PBEsol ΔSCF on r2SCAN+rVV10 geometries gives a Si atom (in SiH3; bonded to 3 H, and to O of the surface) of the adsorbed product of the step O-H* + Si2H6 → O-SiH3* + SiH4 on α-cristobalite SiO2(101) with 4.9 single silanols per nm² (coverage 0.61 per nm²) (remark: not checked against measurements; the product may have lower forms) a ΔEB(Si 2p3/2) relative to Si coordinated by 3 H and one Si in Si2H6 gas of 0.68 eV.
HSE06 ΔSCF on r2SCAN+rVV10 geometries predicts that a Si atom (in C3H9Si; bonded to 3 C, and to Si of the surface) of the adsorbed product of the step Si-H* + SiMe3(NMe2) → Si-SiMe3* + HNMe2 on Si(100)-(2×1):H with H–Si–Si–H dimers (coverage 0.85 per nm²) (remark: not checked against measurements; the product may have lower forms) has a Si 2p3/2 core-electron binding energy shift (ΔCEBE) from Si attached to N and 3 C in an isolated Me3SiNMe2 molecule of -1.36 eV.
PBEsol ΔSCF on r2SCAN+rVV10 geometries gives a Si atom (in Br3Si; bonded to 3 Br, and to 3 O and Al of the surface) of reacted SiBr4 (split into Br3Si (on Al and O) and Br (on Al)) on bare α-Al2O3(0001) (coverage 0.73 per nm²) (remark: not checked against measurements; other products may be lower) an EB(Si 2p3/2) − EB(Si 2p3/2 of Si bonded to 4 Br in gas-phase SiBr4) of -0.97 eV.
PBEsol ΔSCF on r2SCAN+rVV10 geometries gives a Si atom (bonded to N and 3 C) of intact adsorbed SiMe3(NEt2) on adsorbate-free Ru (0001) facet (coverage 0.99 per nm²) (remark: not checked against measurements; the hole is probably overscreened in this small cell) a core-level Si 2p3/2 binding-energy shift (relative to Si bonded to N and 3 C in gaseous SiMe3(NEt2), after adding the adsorbate-free surface's work function) of 0.39 eV.
r2SCAN ΔSCF on r2SCAN+rVV10 geometries predicts that a Si atom (bonded to 3 H and N, and to O of the surface) of intact adsorbed SiH3(NiPr2) on hydroxylated monoclinic HfO2 (-111) facet with 2.3 terminal OH and 2.3 μ-OH groups per nm² (coverage 0.76 per nm²) (remark: not checked against measurements) has a Si 2p3/2 core-level shift with respect to gaseous SiH3(NiPr2) (its Si bound to 3 H and N) of -0.52 eV, an initial-state part of the Si 2p3/2 shift (relative to Si bonded to 3 H and N in gaseous SiH3(NiPr2)) of 1.00 eV and a final-state (screening) part of the Si 2p3/2 shift (relative to Si bonded to 3 H and N in gaseous SiH3(NiPr2)) of -1.52 eV.
HSE06 ΔSCF on r2SCAN+rVV10 geometries gives a Si atom (in C4H12NSi; bonded to N and 2 C, and to N of the surface) of the adsorbed product of the step N-H* + SiMe2(NMe2)2 → N-SiMe2(NMe2)* + HNMe2 on β-Si3N4(0001) with 6.0 NH2 and 6.0 NH per nm² (coverage 0.67 per nm²) (remark: not checked against measurements; the product may have lower forms) a ΔBE(Si 2p3/2) relative to Si bound to 2 N and 2 C in BDMADMS vapor of -1.09 eV.
PBEsol ΔSCF on r2SCAN+rVV10 geometries predicts that a Si atom (bonded to 2 N and 2 C) of intact adsorbed SiMe2(NMe2)2 on bare RuAl(110) surface (coverage 1.00 per nm²) (remark: not checked against measurements; the hole is probably overscreened in this small cell) has a core-level Si 2p3/2 binding-energy shift (relative to Si bonded to 2 N and 2 C in gaseous SiMe2(NMe2)2, after adding the adsorbate-free surface's work function) of 0.67 eV.
r2SCAN ΔSCF on r2SCAN+rVV10 geometries gives a Si atom (bonded to 4 Mo of the surface) of reacted SiH2I2 (split into Si (on Mo), 2 × H (on Mo) and 2 × I (on Mo)) on adsorbate-free Mo (110) facet (coverage 0.89 per nm²) (remark: not checked against measurements; other products may be lower) a ΔBE(Si 2p3/2) vs. Si bonded to 2 H and 2 I in SiH2I2(g) after adding Φ of the adsorbate-free surface of -5.28 eV, a ΔEB(Si 2p3/2), initial-state part (vs. Si bound to 2 H and 2 I in gas-phase SiH2I2, adsorbate-free surface WF added) of -1.84 eV and a final-state (screening) part of the Si 2p3/2 shift (relative to Si bonded to 2 H and 2 I in gaseous SiH2I2, after adding the adsorbate-free surface's work function) of -3.44 eV.